Computed values

Crystal, Symmetry, Case, Method, Result, experiment
CsGaPH, No. 156, -, RPA@r2SCAN, formation energy -0.45 eV/atom, -
BaV2As2O11, No. 166, -, MACE-MPA-0 (machine-learned potential), shear modulus (Hill average) 33.30 GPa; Young's modulus (Hill average) 85.80 GPa; elastic constant C11 151.3 GPa; elastic constant C12 78.03 GPa; elastic constant C13 37.40 GPa; elastic constant C33 68.89 GPa, -
ZrPdSn, F-43m, -, PET-OMAD-S (machine-learned potential), shear modulus (Hill average) 50.76 GPa; Young's modulus (Hill average) 133.9 GPa; elastic constant C11 181.7 GPa; elastic constant C12 93.84 GPa; elastic constant C44 55.90 GPa; Poisson's ratio (Hill average) 0.319, -
B1 calcium oxide, -, "(111) biaxial strain, ε = -1.6%", r2SCAN+D3(BJ)-ATM, static dielectric constant 12.9, "unstrained CaO (Fm-3m): static permittivity 11.8 (283 K, at 2 MHz)"